Calculated properties

Q: What does PBEsol on r²SCAN geometries give for vacancy-assisted Zr migration in AlOs [Pm-3m] (from substitutional Zr on the Os sublattice plus an Os vacancy, the most stable pair having Zr on an Al site) (remark: not checked against measurements; an upper bound; activation energies built on it missed their lab check)?
A: The migration barrier (in all three dimensions) is 3.41 eV and the top of the highest hop in which the guest moves (above the lowest guest-vacancy pair) is 1.67 eV.

Q: What does DFT-r2SCAN give for Ge migration by the vacancy mechanism in AuAl2 [Fm-3m] (on Al's site, paired with a vacancy of Al) (remark: not checked against measurements; activation energies built on it missed their lab check)?
A: The migration barrier (in all three dimensions) is 1.15 eV and the top of the highest hop in which the guest moves (above the lowest guest-vacancy pair) is 1.15 eV.

Q: What does DFT-r2SCAN give for diffusion of the pair of substitutional As and a vacancy on Si sites along the (110) twin boundary in MnP-type NiSi (remark: not checked against measurements)?
A: The migration barrier (along [001]) is 2.01 eV, the migration barrier (along [1-10]) is 2.01 eV, the migration barrier in the easiest direction minus the bulk's is 0.52 eV and the migration barrier in the easiest direction minus the bulk's, plus the segregation energy is -0.24 eV.

Task: estimate the DFT-r2SCAN result for Ga diffusing interstitially in tantalum heminitride (Ta<sub>2</sub>N) [P-31m] (remark: not checked against measurements).
Answer: migration barrier (within the (001) plane) 1.75 eV, migration barrier (in all three dimensions) 3.04 eV, solution energy at the highest saddle (against bulk Ga) 7.21 eV, energy of the true interstitial above the lowest form, where it takes a host atom's site 0.35 eV and migration barrier as a true interstitial, never resting on a host atom's site 1.41 eV

Task: estimate the PBEsol on r²SCAN geometries result for vacancy-assisted Ga migration in tantalum(III) nitride (TaN) [P-6m2] (occupying the N lattice site, associated with a missing N atom) (remark: not checked against measurements; activation energies built on it missed their lab check).
Answer: migration barrier (within the (001) plane) 3.79 eV, upper bound on the migration barrier (in all three dimensions) 6.03 eV and top of the highest hop in which the guest moves (above the lowest guest-vacancy pair) 2.25 eV

Q: What does DFT-r2SCAN give for vanadium diffusing interstitially in nickel disilicide (NiSi<sub>2</sub>) [Fm-3m] (remark: not checked against measurements; a lower path may be missing)?
A: The migration barrier (in all three dimensions) is 5.54 eV and the solution energy at the highest saddle (against bulk V) is 5.05 eV.

Q: What does optB86b-vdW on r²SCAN geometries give for vacancy-assisted Nb migration in AlIr [Pm-3m] (occupying the Al lattice site, associated with a missing Al atom) (remark: not checked against measurements; activation energies built on it missed their lab check)?
A: The migration barrier (in all three dimensions) is 3.37 eV and the top of the highest hop in which the guest moves (above the lowest guest-vacancy pair) is 3.37 eV.

Q: What does PBEsol on r²SCAN geometries give for Sb diffusing interstitially in titanium(IV) carbide (TiC) [Fm-3m] (remark: not checked against measurements)?
A: The migration barrier (in all three dimensions) is 5.23 eV, the solution energy at the highest saddle (against bulk Sb) is 14.27 eV, the energy of the true interstitial above the lowest form, where it takes a host atom's site is 4.22 eV and the migration barrier as a true interstitial, never resting on a host atom's site is 1.01 eV.

Q: What does DFT-PBEsol give for Cr migration by the interstitial mechanism in Si2N2O [Cmc21] (path: the lowest for long-range travel along one line, charge +2) (remark: not checked against measurements)?
A: The migration barrier is 0.35 eV.

Q: What does RPBE on r²SCAN geometries give for vacancy-assisted Ga migration in ruthenium monoaluminide (RuAl) [Pm-3m] (occupying the Ru lattice site, associated with a missing Ru atom) (remark: not checked against measurements; an upper bound; activation energies built on it missed their lab check)?
A: The migration barrier (in all three dimensions) is 2.28 eV and the top of the highest hop in which the guest moves (above the lowest guest-vacancy pair) is 2.01 eV.

Q: What does optB86b-vdW on r²SCAN geometries give for vacancy-assisted Y migration in AlSc [Pm-3m] (occupying the Sc lattice site, associated with a missing Sc atom) (remark: not checked against measurements; the whole cell distorts, so it may depend on the cell's size; an upper bound; activation energies built on it missed their lab check)?
A: The migration barrier (in all three dimensions) is 1.60 eV and the top of the highest hop in which the guest moves (above the lowest guest-vacancy pair) is 1.36 eV.

Q: What does RPBE on r²SCAN geometries give for vacancy-assisted Sn migration in niobium disilicide (NbSi<sub>2</sub>) [P6<sub>2</sub>22] (occupying the Si lattice site, associated with a missing Si atom) (remark: not checked against measurements; activation energies built on it missed their lab check)?
A: The migration barrier (along [1-10]) is 0.95 eV, the upper bound on the migration barrier (in all three dimensions) is 1.00 eV and the top of the highest hop in which the guest moves (above the lowest guest-vacancy pair) is 0.68 eV.

Q: What does optB86b-vdW on r²SCAN geometries give for Li diffusing interstitially in tantalum diboride (TaB<sub>2</sub>) [P6/mmm] (remark: not checked against measurements)?
A: The migration barrier (within the (001) plane) is 1.16 eV, the migration barrier (in all three dimensions) is 1.88 eV, the solution energy at the highest saddle (against bulk Li) is 6.95 eV, the energy of the true interstitial above the lowest form, where it takes a host atom's site is 0.79 eV and the migration barrier as a true interstitial, never resting on a host atom's site is 0.39 eV.

Task: estimate the r²SCAN+rVV10 result for diffusion of the pair of substitutional S and a vacancy on Ni sites along the coincidence interface of NiAl(110) with two sheets of graphene (near-coincidence match of 9:20 surface cells, in-plane rotation 30°, misfit accommodated by straining graphene 0.8% and -1.2%) (remark: the same calculation in r2SCAN missed its lab check; an idealized interface).
Answer: migration barrier (along [001]) 2.02 eV

Task: estimate the PBEsol on r²SCAN geometries result for W migration by the vacancy mechanism in V2AlC [P63/mmc] (on Al's site, paired with a vacancy of Al) (remark: not checked against measurements; activation energies built on it missed their lab check).
Answer: migration barrier (within the (001) plane) 1.37 eV and top of the highest hop in which the guest moves (above the lowest guest-vacancy pair) 1.37 eV

Q: What does RPBE give for diffusion of the pair of substitutional S and a vacancy on Si sites in bulk tetragonal WSi2 (remark: the same calculation in r2SCAN missed its lab check)?
A: The migration barrier is 1.17 eV.

Task: estimate the PBEsol on r²SCAN geometries result for vacancy-assisted Ta migration in Al<sub>3</sub>Ni<sub>2</sub> [P-3m1] (occupying the Ni lattice site, associated with a missing Ni atom) (remark: not checked against measurements; an upper bound; activation energies built on it missed their lab check).
Answer: migration barrier (within the (001) plane) 2.28 eV and top of the highest hop in which the guest moves (above the lowest guest-vacancy pair) 2.17 eV

Task: estimate the DFT-PBEsol result for Pd diffusing interstitially in zirconium(IV) silicate (ZrSiO<sub>4</sub>) [I4<sub>1</sub>/amd] (path: the lowest for long-range travel along one line, charge 0) (remark: not checked against measurements).
Answer: migration barrier 0.12 eV

Q: What does RPBE on r²SCAN geometries give for Mn migration by the vacancy mechanism in Ni3Si [Pm-3m] (on Ni's site, paired with a vacancy of Ni) (remark: not checked against measurements; an upper bound; activation energies built on it missed their lab check)?
A: The migration barrier (in all three dimensions) is 0.93 eV and the top of the highest hop in which the guest moves (above the lowest guest-vacancy pair) is 0.63 eV.

Q: What does DFT-HSE06 give for Zr diffusing interstitially in hafnium(IV) silicate (HfSiO<sub>4</sub>) [I4<sub>1</sub>/amd] (path: the lowest for long-range travel along one line, charge +4) (remark: not checked against measurements)?
A: The migration barrier is 1.25 eV.

Task: estimate the PBEsol on r²SCAN geometries result for vacancy-assisted Y migration in AlTi<sub>2</sub>N [P6<sub>3</sub>/mmc] (occupying the Al lattice site, associated with a missing Al atom) (remark: not checked against measurements; an upper bound; activation energies built on it missed their lab check).
Answer: migration barrier (within the (001) plane) 0.83 eV and top of the highest hop in which the guest moves (above the lowest guest-vacancy pair) 0.09 eV

Q: What does DFT-r2SCAN give for vacancy-assisted Zn migration in tungsten monocarbide (WC) [P-6m2] (occupying the C lattice site, associated with a missing C atom) (remark: not checked against measurements; activation energies built on it missed their lab check)?
A: The migration barrier (within the (001) plane) is 3.13 eV, the upper bound on the migration barrier (in all three dimensions) is 5.74 eV and the top of the highest hop in which the guest moves (above the lowest guest-vacancy pair) is 1.12 eV.

Task: estimate the HSE06 on r²SCAN geometries result for vacancy-assisted Si migration in molybdenum monocarbide (MoC) [P-6m2] (occupying the Mo lattice site, associated with a missing Mo atom) (remark: not checked against measurements; a hybrid on so coarse a k-mesh is unreliable in a metal; activation energies built on it missed their lab check).
Answer: migration barrier (within the (001) plane) 2.52 eV

Task: estimate the optB86b-vdW on r²SCAN geometries result for vacancy-assisted Ni migration in cobalt disilicide (CoSi<sub>2</sub>) [Fm-3m] (from substitutional Ni on the Si sublattice plus an Si vacancy, the most stable pair having Ni on an Co site) (remark: not checked against measurements; an upper bound; a lower path may be missing; activation energies built on it missed their lab check).
Answer: migration barrier (in all three dimensions) 1.75 eV and top of the highest hop in which the guest moves (above the lowest guest-vacancy pair) 1.18 eV